Crystal, Symmetry, Theory, avg. distance from P to its 7 NNs [Å]
BaCa8As2P4, P1, DFT-PBEsol, 3.008
BaCa8As5P, P1, DFT-PBEsol, 3.025